Simulation summary

orthorhombic-I ZrO2 [Pbca, #61], (001) facet, top layer O, then O and Zr, from the bulk band edges by r²SCAN => CBM depth below vacuum 3.82 eV; vs measured: ZrO2 (phase not stated): electron affinity = 2.5 eV
cubic SrZrO3 [Pm-3m], (110) surface, ending in half a plane of O over SrZrO, from the bulk band edges by r²SCAN => CBM depth below vacuum 2.27 eV
La6ZnGe2S14 [P3, #143], (11-20) facet, top layer La, then La and S, from the bulk band edges by HSE06 => CBM depth below vacuum 1.92 eV
Y(NO3)3 [P21/c], (101) surface, ending in half a plane of O over half a plane of N2O4, YO, half a plane of O and NO, from the bulk band edges by HSE06 => CBM depth below vacuum 4.02 eV
CsDyMo2O8 [P2/c, #13], (10-1) facet, top layer a half layer of O, then O, from the bulk band edges by r²SCAN (remark: 4f levels left out) => CBM depth below vacuum 3.79 eV
La2PtO2 [I4/mmm, #139], (101) facet, top layer La, then O, from the bulk band edges by HSE06 => CBM depth below vacuum 1.32 eV
MgCd3Se4 [P-43m], (110) surface, ending in Cd2Se2 over MgCdSe2, from the bulk band edges by r²SCAN+rVV10 => CBM depth below vacuum 4.70 eV
AgTaO(SeO3)2 [Cmcm], (110) surface, ending in O over half a plane of Ag, Se and 3 O, from the bulk band edges by HSE06 => CBM depth below vacuum 3.27 eV
Rb5InPb8 [R-3m], (01-12) surface, ending in RbPb over Rb, from the bulk band edges by HSE06 => CBM depth below vacuum 1.92 eV
SbAs3Se6 [P21/m, #11], (001) facet, top layer Se, then As, from the bulk band edges by HSE06 => CBM depth below vacuum 4.36 eV
Ni3Fe4(PO4)6 [P-1, #2], (001) facet, top layer a half layer of O, then FeO, from the bulk band edges by HSE06 => CBM depth below vacuum 4.80 eV
NaNbS2 [P63/mmc, #194], (10-14) facet, top layer S, then S, from the bulk band edges by r²SCAN => CBM depth below vacuum 2.57 eV
Ca2O(SO4) [C2/m, #12], (20-1) facet, top layer 2 O, then S, from the bulk band edges by HSE06 => CBM depth below vacuum 0.54 eV
ZrSe3 [Cmcm, #63], (110) facet, top layer Se, then Se and Zr, from the bulk band edges by HSE06 => CBM depth below vacuum 4.41 eV
Ba3Fe2O5Te [P4/mmm, #123], (001) facet, top layer a half layer of Te, then Ba, from the bulk band edges by r²SCAN => CBM depth below vacuum 5.15 eV
Ta2MoO6 [C2/m], (310) surface, ending in O over O, TaO and Mo, from the bulk band edges by r²SCAN => CBM depth below vacuum 4.15 eV
Hf2(AsO4)2(SO4) [Cc, #9], (010) facet, top layer a half layer of Hf, then O, 3 O, 2 O, 2 O, AsS, 3 O and O, from the bulk band edges by HSE06 => CBM depth below vacuum 2.43 eV
GaAl3N4 [Pm], (001) surface, ending in AlN over AlN and AlN, from the bulk band edges by r²SCAN => CBM depth below vacuum 1.96 eV
Sr2Pt(OH)8 [P21/c, #14], (010) facet, top layer H, then O, from the bulk band edges by r²SCAN => CBM depth below vacuum 1.88 eV
α-RuP4, (111) facet, top layer P, then 2 P, P and 2 Ru, from the bulk band edges by r²SCAN => CBM depth below vacuum 4.36 eV
SrCa4O5 [C2/m], (101) surface, ending in SrCa4O5 over SrCa4O5, from the bulk band edges by r²SCAN => CBM depth below vacuum 0.17 eV
Ba4HfAs4 [P42/nmc], (100) surface, ending in Ba (out of BaAs) over As (out of BaAs) and Ba2HfAs2, from the bulk band edges by HSE06 => CBM depth below vacuum 1.74 eV
BiCuOSe [P4/nmm, #129], (101) facet, top layer Bi, then CuO, from the bulk band edges by r²SCAN => CBM depth below vacuum 3.24 eV
Bi2S3 [C2/m, #12], (100) facet, top layer S, then S and Bi, from the bulk band edges by r²SCAN+rVV10 => CBM depth below vacuum 5.05 eV
MgSe2O5 [Pbcn, #60], (001) facet, top layer Se, then O, from the bulk band edges by HSE06 => CBM depth below vacuum 2.05 eV
La2ZnSnO6 [R-3, #148], (0001) facet, top layer a half layer of Zn, then LaO3, from the bulk band edges by r²SCAN => CBM depth below vacuum 1.37 eV
FeGa2Se4 [P-42m, #111], (001) facet, top layer a half layer of Fe, then 2 Se, from the bulk band edges by HSE06 => CBM depth below vacuum 4.77 eV
Ba3CaRu2O9 [P-3m1, #164], (01-12) facet, top layer a half layer of O, then BaRu, from the bulk band edges by HSE06 => CBM depth below vacuum 2.95 eV
FeC6H2O4N2·2H2O [P-1, #2], (010) facet, top layer H, then O, H and O, from the bulk band edges by r²SCAN+rVV10 => CBM depth below vacuum 4.44 eV
Ba4MnSn3O12 [Im-3m, #229], (110) facet, top layer a half layer of O, then Ba2Sn2O2, from the bulk band edges by r²SCAN+U => CBM depth below vacuum 5.10 eV
Ru2Ge3 [P-4c2], (100) surface, ending in half a plane of Ge over Ge and 2 Ru, from the bulk band edges by HSE06 => CBM depth below vacuum 3.73 eV
BaMg2O3 [Immm, #71], (101) facet, top layer a half layer of Ba, then O, from the bulk band edges by HSE06 => CBM depth below vacuum -0.81 eV